{"formula": "GaKSe2", "sg": "C2/c", "xc": "r2SCAN+rVV10", "remark": "without LO-TO splitting", "highest Γ-point phonon frequency [1/cm]": 287}
{"formula": "Ta2AuCu5Se8", "sg": "P-42m", "xc": "r2SCAN+rVV10", "remark": "without LO-TO splitting", "highest Γ-point phonon frequency [1/cm]": 276}
{"formula": "KBiS2O8", "sg": "P-3", "xc": "DFT (r2SCAN)", "remark": "without LO-TO splitting", "highest Γ-point phonon frequency [1/cm]": 1278}
{"formula": "Al2BP3O12", "sg": "I-4", "xc": "DFT (r2SCAN)", "remark": "without LO-TO splitting", "highest Γ-point phonon frequency [1/cm]": 1237}
{"formula": "BaZrN2", "sg": "P4/nmm", "xc": "r2SCAN+rVV10", "remark": "without LO-TO splitting", "highest Γ-point phonon frequency [1/cm]": 717}
{"formula": "InCs3F6", "sg": "P21/c", "xc": "DFT (r2SCAN)", "remark": "without LO-TO splitting", "highest Γ-point phonon frequency [1/cm]": 481}
{"formula": "SnK2F6", "sg": "P42/mnm", "xc": "DFT (r2SCAN)", "remark": "without LO-TO splitting", "highest Γ-point phonon frequency [1/cm]": 585}
{"formula": "ZrSe2O6", "sg": "P21", "xc": "DFT (r2SCAN)", "remark": "without LO-TO splitting", "highest Γ-point phonon frequency [1/cm]": 920}